crystal & case & method & remark & result \\
\hline
reaction Ru(cymene)(chd)* → Ru(cymene)* + chd* on Ru(0001) precovered with 0.6 cymene per nm² & 1.59 nm² cell, chd: 1,3-cyclohexadiene, cymene: p-cymene & harmonic transition-state theory on optB88-vdW//rev-vdW-DF2 & the same calculation in rev-vdW-DF2 missed its lab check on clean surfaces' barriers; DFT didn't follow the whole path; the saddle is mainly another motion than the bond's breaking; may be too fast, as any rise to the separated fragments isn't counted & log10(k_f/s⁻¹) at 200 °C -21.8; log10(k_f/s⁻¹) at 300 °C -15.6; log10(k_f/s⁻¹) at 400 °C -11.1; log10 of the reactive sticking probability at 300 °C, assuming no blocking by the layer -20.3 \\
the reaction AlH(CH3)2* + TiI4* → AlH(CH3)2I* + TiI3* on Al-terminated Al3Ti(110) & - & harmonic transition-state theory on RPBE//rev-vdW-DF2 & - & log10 of the forward rate constant in s⁻¹ at 200 °C, per site at unit coverages 9.6; log10 of the forward rate constant in s⁻¹ at 300 °C, per site at unit coverages 10.2; log10 of the forward rate constant in s⁻¹ at 400 °C, per site at unit coverages 10.6 \\
Mo(NH₃)Cl₅* decomposition to Mo(NH₃)Cl₄* + Cl* over Mo/N-terminated β-Mo₂N(001) & - & harmonic transition-state theory on RPBE//rev-vdW-DF2 & further bonds break past the saddle & log10(k_f/s⁻¹) at 200 °C 3.2; log10(k_f/s⁻¹) at 300 °C 4.8; log10(k_f/s⁻¹) at 400 °C 6.0; common logarithm of the rate constant of the back reaction in s⁻¹ per site, at 300 °C and unit coverages -16.1 \\
dissociation of adsorbed MoOCl₂ into MoOCl* and Cl* on Si-terminated Mo₃Si(110) & - & harmonic transition-state theory on optB88-vdW//rev-vdW-DF2 & the same calculation in rev-vdW-DF2 missed its lab check on barriers; the saddle is mainly another motion than the bond's breaking & log10(k_f/s⁻¹) at 200 °C 11.3; log10(k_f/s⁻¹) at 300 °C 11.6; log10(k_f/s⁻¹) at 400 °C 11.8; common logarithm of the rate constant of the back reaction in s⁻¹ per site, at 300 °C and unit coverages 10.8 \\
MoCl₅* dissociation to MoCl₄* + Cl* over Si-precovered, Si-terminated tetragonal MoSi₂(112) (16.9 adatoms/nm²) & 1.24 nm² of surface per periodic cell & harmonic transition-state theory on RPBE//rev-vdW-DF2 & the surface itself rearranges; the layer rearranges into a lower form than its reference; the layer has a lower arrangement that the search missed; counts from the reactant's rearranged layer; the top may be too high, as its layer is in a higher form than the reactant's; may be too fast, as any rise to the separated fragments isn't counted & log10(k_f/s⁻¹) at 200 °C 5.1; log10(k_f/s⁻¹) at 300 °C 6.5; log10(k_f/s⁻¹) at 400 °C 7.4 \\
dissociation of adsorbed CNH₂ into CNH* and H* on Al-terminated Al₃Ta(110) & - & harmonic transition-state theory on RPBE//rev-vdW-DF2 & - & log10(k_f/s⁻¹) at 200 °C 2.1; log10(k_f/s⁻¹) at 300 °C 4.1; log10(k_f/s⁻¹) at 400 °C 5.5 \\
splitting of AlH₂(N(CH₃)₃)* into AlH₂* and N(CH₃)₃* on the Al/Sc termination of Al₃Sc(111) & - & harmonic transition-state theory on optB88-vdW//rev-vdW-DF2 & the same calculation in rev-vdW-DF2 missed its lab check on barriers & log10(k_f/s⁻¹) at 200 °C 7.4; log10(k_f/s⁻¹) at 300 °C 8.5; log10(k_f/s⁻¹) at 400 °C 9.3; common logarithm of the rate constant of the back reaction in s⁻¹ per site, at 300 °C and unit coverages 8.5 \\
elementary step CH₂CHCHCH₂* → CH₂CHCHCH* + H* at the N/Ti-terminated (100) surface of TiN & - & harmonic transition-state theory on rev-vdW-DF2 & this method missed its lab check on barriers & log10(k_f/s⁻¹) at 200 °C -5.8; log10(k_f/s⁻¹) at 300 °C -2.4; log10(k_f/s⁻¹) at 400 °C 0.0; common logarithm of the rate constant of the back reaction in s⁻¹ per site, at 300 °C and unit coverages 8.4; log10 of the reaction probability per gas-surface collision at 300 °C -10.8 \\
NH₂N(a) → NHN(a) + H(a) on the Mo(111) facet & - & harmonic transition-state theory on RPBE//rev-vdW-DF2 & - & log10(k_f/s⁻¹) at 200 °C 7.6; log10(k_f/s⁻¹) at 300 °C 8.6; log10(k_f/s⁻¹) at 400 °C 9.3; common logarithm of the rate constant of the back reaction in s⁻¹ per site, at 300 °C and unit coverages 4.6 \\
CpH(ads) → Cp(ads) + H(ads) on Ni(111) & - & harmonic transition-state theory on rev-vdW-DF2 & this method missed its lab check on barriers & log10(k_f/s⁻¹) at 200 °C 11.5; log10(k_f/s⁻¹) at 300 °C 11.8; log10(k_f/s⁻¹) at 400 °C 12.1; common logarithm of the rate constant of the back reaction in s⁻¹ per site, at 300 °C and unit coverages 5.1; log10 of the reaction probability per gas-surface collision at 300 °C 0.0 \\
Co(PF₃)₂(ads) → Co(PF₃)(ads) + PF₃(ads) on mixed-terminated (Co/Si) CoSi(100) & - & harmonic transition-state theory on r²SCAN+rVV10//rev-vdW-DF2 & the same calculation in rev-vdW-DF2 missed its lab check on barriers; a bond is so stretched that an adsorbate may be little more than its pieces; the energy of spin polarization is rev-vdW-DF2's; no saddle, as the path falls straight to the products; the slab's lower magnetic state isn't used & log10(k_f/s⁻¹) at 200 °C 10.6; log10(k_f/s⁻¹) at 300 °C 10.9; log10(k_f/s⁻¹) at 400 °C 11.2 \\
the reaction Al(CH3CH(CH3)O)I* → AlI* + CH3CH(CH3)O* on Al-terminated γ-TiAl(110) & - & harmonic transition-state theory on rev-vdW-DF2 & this method missed its lab check on barriers & log10(k_f/s⁻¹) at 200 °C 5.8; log10(k_f/s⁻¹) at 300 °C 7.0; log10(k_f/s⁻¹) at 400 °C 7.8; common logarithm of the rate constant of the back reaction in s⁻¹ per site, at 300 °C and unit coverages 9.7 \\
surface reaction Al(CH₃)(ads) + H(ads) → Al(ads) + CH₄(ads) on Rh(111) & - & harmonic transition-state theory on rev-vdW-DF2 & this method missed its lab check on barriers & log10 of the forward rate constant in s⁻¹ at 200 °C, per site at unit coverages -4.5; log10 of the forward rate constant in s⁻¹ at 300 °C, per site at unit coverages -1.5; log10 of the forward rate constant in s⁻¹ at 400 °C, per site at unit coverages 0.6; common logarithm of the rate constant of the back reaction in s⁻¹ per site, at 300 °C and unit coverages 2.9 \\
cyclo[CCHCH₂CHCHCHCHCH]* + * → cyclo[CCCH₂CHCHCHCHCH]* + H* over Cu(111) & - & harmonic transition-state theory on rev-vdW-DF2 & this method missed its lab check on barriers & log10(k_f/s⁻¹) at 200 °C 3.4; log10(k_f/s⁻¹) at 300 °C 5.2; log10(k_f/s⁻¹) at 400 °C 6.5; common logarithm of the rate constant of the back reaction in s⁻¹ per site, at 300 °C and unit coverages 6.4 \\
elementary step cyclo[CH₂CH₂CH₂CH₂CH₂]* ⟶ cyclo[CH₂CH₂CH₂CH₂CH]* + H* on the Al-terminated (001) facet of θ-phase CuAl₂ & - & harmonic transition-state theory on r²SCAN+rVV10//rev-vdW-DF2 & the same calculation in rev-vdW-DF2 missed its lab check on barriers & log10(k_f/s⁻¹) at 200 °C 0.1; log10(k_f/s⁻¹) at 300 °C 2.1; log10(k_f/s⁻¹) at 400 °C 3.5; common logarithm of the rate constant of the back reaction in s⁻¹ per site, at 300 °C and unit coverages 5.1; log10 of the reaction probability per gas-surface collision at 300 °C -10.3 \\
reaction Ta((CH3)3CN)(NH2)* → Ta((CH3)3CNH)(NH)* on N-terminated ε-TaN(10-11) & - & harmonic transition-state theory on r²SCAN+rVV10//rev-vdW-DF2 & the same calculation in rev-vdW-DF2 missed its lab check on barriers & log10(k_f/s⁻¹) at 200 °C -7.5; log10(k_f/s⁻¹) at 300 °C -4.0; log10(k_f/s⁻¹) at 400 °C -1.6; log10 of the reverse rate coefficient in s⁻¹ at 300 °C -2.3 \\
reaction of adsorbed cyclo[CH(O)CHCHCHCHCH] with adsorbed O to adsorbed cyclo[CCHCH(O)CHCHCH] and OH on Ir(111) & - & harmonic transition-state theory on r²SCAN+rVV10//rev-vdW-DF2 & the same calculation in rev-vdW-DF2 missed its lab check on barriers & log10 of the forward rate constant in s⁻¹ at 200 °C, per site at unit coverages -4.6; log10 of the forward rate constant in s⁻¹ at 300 °C, per site at unit coverages -1.5; log10 of the forward rate constant in s⁻¹ at 400 °C, per site at unit coverages 0.7; common logarithm of the rate constant of the back reaction in s⁻¹ per site, at 300 °C and unit coverages 4.6 \\
fragmentation of surface-bound SiH₃SiH₂ into surface-bound SiH₃ and SiH₂ on the Si-terminated (021) plane of C49-type TiSi₂ (a shortest, b longest) & - & harmonic transition-state theory on r²SCAN+rVV10//rev-vdW-DF2 & the same calculation in rev-vdW-DF2 missed its lab check on barriers & log10(k_f/s⁻¹) at 200 °C 7.9; log10(k_f/s⁻¹) at 300 °C 8.8; log10(k_f/s⁻¹) at 400 °C 9.4; common logarithm of the rate constant of the back reaction in s⁻¹ per site, at 300 °C and unit coverages 3.1 \\
elementary step CH₃CHC* + O* → CH₂CHC* + OH* on Co(0001) & - & harmonic transition-state theory on optB88-vdW//rev-vdW-DF2 & the same calculation in rev-vdW-DF2 missed its lab check on barriers & log10 of the forward rate constant in s⁻¹ at 200 °C, per site at unit coverages 2.6; log10 of the forward rate constant in s⁻¹ at 300 °C, per site at unit coverages 4.4; log10 of the forward rate constant in s⁻¹ at 400 °C, per site at unit coverages 5.6; common logarithm of the rate constant of the back reaction in s⁻¹ per site, at 300 °C and unit coverages 7.9 \\
elementary step AlClI₃* → AlClI₂* + I* at the Al/Rh-terminated (110) surface of RhAl & - & harmonic transition-state theory on optB88-vdW//rev-vdW-DF2 & the same calculation in rev-vdW-DF2 missed its lab check on barriers; the saddle is mainly another motion than the bond's breaking; further bonds break past the saddle & log10(k_f/s⁻¹) at 200 °C 11.0; log10(k_f/s⁻¹) at 300 °C 11.2; log10(k_f/s⁻¹) at 400 °C 11.4 \\
reaction cyclo[CH(SiCl)CHCHCHCH]* → (Cp)* + SiCl* on Ni/Si-terminated NiSi(010) (axes b < a < c) & - & harmonic transition-state theory on RPBE//rev-vdW-DF2 & - & log10(k_f/s⁻¹) at 200 °C 7.7; log10(k_f/s⁻¹) at 300 °C 8.8; log10(k_f/s⁻¹) at 400 °C 9.5; common logarithm of the rate constant of the back reaction in s⁻¹ per site, at 300 °C and unit coverages 4.7 \\
decomposition of the BO adsorbate to B and O adatoms on mixed Al/Co-terminated CoAl(110) & - & harmonic transition-state theory on optB88-vdW//rev-vdW-DF2 & the same calculation in rev-vdW-DF2 missed its lab check on barriers & log10(k_f/s⁻¹) at 200 °C -2.9; log10(k_f/s⁻¹) at 300 °C -0.3; log10(k_f/s⁻¹) at 400 °C 1.5; common logarithm of the rate constant of the back reaction in s⁻¹ per site, at 300 °C and unit coverages 5.9 \\
decomposition of CH₃NCCH₂* to CH₃NCCH* and H* on the Sc/Si-terminated (010) surface of ScSi indexed with c < a < b & - & harmonic transition-state theory on optB88-vdW//rev-vdW-DF2 & the same calculation in rev-vdW-DF2 missed its lab check on barriers & log10(k_f/s⁻¹) at 200 °C 6.0; log10(k_f/s⁻¹) at 300 °C 7.3; log10(k_f/s⁻¹) at 400 °C 8.2; common logarithm of the rate constant of the back reaction in s⁻¹ per site, at 300 °C and unit coverages 4.3; log10 of the reaction probability per gas-surface collision at 300 °C 0.0 \\
the reaction SiHCH3* → SiCH3* + H* on Ni-terminated δ-Ni2Si(100) (axes b < a < c) & - & harmonic transition-state theory on rev-vdW-DF2 & this method missed its lab check on barriers & log10(k_f/s⁻¹) at 200 °C 10.7; log10(k_f/s⁻¹) at 300 °C 11.2; log10(k_f/s⁻¹) at 400 °C 11.6; common logarithm of the rate constant of the back reaction in s⁻¹ per site, at 300 °C and unit coverages 11.5 \\
dissociation of adsorbed SiI₄ into SiI₃* and I* on Si-terminated NiSi₂(111) & - & harmonic transition-state theory on rev-vdW-DF2 & this method missed its lab check on barriers; an adsorbate has partly split & log10(k_f/s⁻¹) at 200 °C 11.5; log10(k_f/s⁻¹) at 300 °C 11.6; log10(k_f/s⁻¹) at 400 °C 11.7 \\
*Al(CH₃)₂Cl + *RuF₅ → *Al(CH₃)₂ClF + *RuF₄ on Al-terminated RuAl(100) & - & harmonic transition-state theory on RPBE//rev-vdW-DF2 & - & log10 of the forward rate constant in s⁻¹ at 200 °C, per site at unit coverages 7.8; log10 of the forward rate constant in s⁻¹ at 300 °C, per site at unit coverages 8.8; log10 of the forward rate constant in s⁻¹ at 400 °C, per site at unit coverages 9.5; common logarithm of the rate constant of the back reaction in s⁻¹ per site, at 300 °C and unit coverages -12.1 \\
elementary step SiH₂F* → SiHF* + H* at the Si/Ti-terminated (0001) surface of Ti₅Si₃ & - & harmonic transition-state theory on optB88-vdW//rev-vdW-DF2 & the same calculation in rev-vdW-DF2 missed its lab check on barriers; the program warned about an electronic state & log10(k_f/s⁻¹) at 200 °C 8.1; log10(k_f/s⁻¹) at 300 °C 8.9; log10(k_f/s⁻¹) at 400 °C 9.5; common logarithm of the rate constant of the back reaction in s⁻¹ per site, at 300 °C and unit coverages 3.0 \\
cleavage of hydrogen from surface-bound W(CH₃), with W(CH₂) and H both staying adsorbed, on tetragonal WSi₂(112) terminated by silicon & - & harmonic transition-state theory on rev-vdW-DF2 & this method missed its lab check on barriers; the barrier may be too low, as DFT didn't follow the whole path & log10(k_f/s⁻¹) at 200 °C 4.7; log10(k_f/s⁻¹) at 300 °C 5.9; log10(k_f/s⁻¹) at 400 °C 6.8; common logarithm of the rate constant of the back reaction in s⁻¹ per site, at 300 °C and unit coverages 6.6 \\
the reaction CH2CCH* → CHCCH* + H* on Co/Si-terminated CoSi2(110) & - & harmonic transition-state theory on r²SCAN+rVV10//rev-vdW-DF2 & the same calculation in rev-vdW-DF2 missed its lab check on barriers & log10(k_f/s⁻¹) at 200 °C 4.1; log10(k_f/s⁻¹) at 300 °C 5.8; log10(k_f/s⁻¹) at 400 °C 6.9; common logarithm of the rate constant of the back reaction in s⁻¹ per site, at 300 °C and unit coverages 8.8 \\
the reaction PO* → O* + P* on Si-terminated NbSi2(10-12) & - & harmonic transition-state theory on RPBE//rev-vdW-DF2 & - & log10(k_f/s⁻¹) at 200 °C 11.4; log10(k_f/s⁻¹) at 300 °C 11.7; log10(k_f/s⁻¹) at 400 °C 11.9 \\
TaF* + H* → Ta* + HF* step on the Si-terminated (101̄2) facet of TaSi₂ & - & harmonic transition-state theory on optB88-vdW//rev-vdW-DF2 & the same calculation in rev-vdW-DF2 missed its lab check on barriers; only an estimate, as no saddle converged & log10 of the forward rate constant in s⁻¹ at 200 °C, per site at unit coverages -14.8; log10 of the forward rate constant in s⁻¹ at 300 °C, per site at unit coverages -9.5; log10 of the forward rate constant in s⁻¹ at 400 °C, per site at unit coverages -5.8 \\